## GeBi3SbS7 (P3m1)
rev-vdW-DF2 results
computed VBM–CBM gap: 0.5 eV

## PbSc2TiO6 (R32)
LAK results
computed VBM–CBM gap: 1.7 eV